{"formula": "MnNbPd6", "sg": "P4/mmm", "xc": "GGA-PBEsol", "density of states within about 0.2 eV of the Fermi level [states/eV per atom]": 0.357, "spin polarisation near the Fermi level [%]": 33.55, "shear modulus (Hill average) [GPa]": 92.33, "Young's modulus (Hill average) [GPa]": 240.4, "elastic constant C11 [GPa]": 339.6, "elastic constant C12 [GPa]": 101.1}
{"formula": "S", "sg": "I4/mmm", "xc": "r2SCAN+D3(BJ)", "density of states within about 0.2 eV of the Fermi level [states/eV per atom]": 0.314, "mean Fermi velocity [10⁵ m/s]": 9.166}
{"formula": "RuTa8", "sg": "I4/mmm", "case": "ε_biax = +1.5% in the (100) plane", "xc": "GGA-PBEsol", "density of states within about 0.2 eV of the Fermi level [states/eV per atom]": 0.992, "energy relative to the unstrained cell [meV/atom]": 7.094, "mean in-plane stress, positive in tension [GPa]": 4.379}
{"formula": "Pt5Ru", "sg": "Cmmm", "xc": "GGA-PBEsol", "density of states within about 0.2 eV of the Fermi level [states/eV per atom]": 1.537}
{"formula": "HfSi4WZr2", "sg": "Pmm2", "xc": "optB88-vdW", "density of states within about 0.2 eV of the Fermi level [states/eV per atom]": 0.503}
{"formula": "C4OTi5", "sg": "R-3m", "xc": "LDA", "density of states within about 0.2 eV of the Fermi level [states/eV per atom]": 0.417}
{"formula": "Au4Cu2Y", "sg": "I4/mmm", "xc": "r²SCAN", "density of states within about 0.2 eV of the Fermi level [states/eV per atom]": 0.477}
{"formula": "InPd2Pu2", "sg": "P4/mbm", "xc": "GGA-PBEsol", "remark": "not the ground state", "density of states within about 0.2 eV of the Fermi level [states/eV per atom]": 3.423, "spin polarisation near the Fermi level [%]": 82.62, "shear modulus (Hill average) [GPa]": 30.83, "Young's modulus (Hill average) [GPa]": 83.42, "elastic constant C11 [GPa]": 124.0, "elastic constant C12 [GPa]": 72.50}